Compound  System  Functional  Remark  Result
silicon (110) surface with one Si–H bond per top-layer atom  reaction Si-H* + InMe3 → Si-InMe2* + CH4 (ligand exchange on a hydrogen-ended surface), slab area 1.25 nm² per cell  HSE06-D3(BJ)//r2SCAN+rVV10  not checked against measurements  energy barrier relative to the adsorbed reactants 1.28 eV; TS energy relative to isolated reactants 0.71 eV; reverse barrier height measured from the adsorbed product state 2.19 eV; overall ΔE‡ including the desorption step (greatest rise from any state to any that follows it) 1.28 eV
α-cristobalite SiO₂(101) with a single-silanol surface concentration of 4.9 × 10¹⁴ cm⁻²  reaction Zn-O-H* + Sn(NMe2)4 → Zn-O-Sn(NMe2)3* + HNMe2 (next cycle's ligand exchange; following O-H* + ZnMe2 → O-ZnMe* + CH4 and then O-ZnMe* + H2O → O-Zn(OH)* + CH4; the grafted Zn is bonded to one O and one OH of the surface), slab area 1.63 nm² per cell  HSE06-D3(BJ)//r2SCAN+rVV10  r2SCAN+rVV10 missed its lab check on barriers; the barrier may be largely the molecule's release from another site  energy barrier relative to the adsorbed reactants 0.44 eV; TS energy relative to isolated reactants -1.38 eV; reverse barrier height measured from the adsorbed product state 0.49 eV; overall ΔE‡ including the desorption step (greatest rise from any state to any that follows it) 0.75 eV
β-Si₃N₄(0001) surface with 6.0 NH₂/nm² and 6.0 NH/nm²  reaction N-H* + Mg(EtCp)2 → N-Mg(EtCp)* + EtCpH (first ligand exchange), slab area 1.50 nm² per cell  HSE06-D3(BJ)//r2SCAN+rVV10 with a ωB97M-V cluster correction  r2SCAN+rVV10 missed its lab check on barriers  energy barrier relative to the adsorbed reactants 1.43 eV; TS energy relative to isolated reactants 0.55 eV; reverse barrier height measured from the adsorbed product state 0.62 eV
Ge(110) with H termination away from the reaction site  reaction AlCl3(g) → AlCl2* + Cl* (dissociative adsorption) at two bonded surface atoms (bare Ge and bare Ge), periodic surface cell, 1.36 nm²  HSE06-D3(BJ)//r2SCAN+rVV10 with a ωB97M-V cluster correction  r2SCAN+rVV10 missed its lab check on barriers  activation barrier relative to the adsorbed state 0.22 eV; ETS relative to separated reactants -1.50 eV; reverse reaction barrier 0.00 eV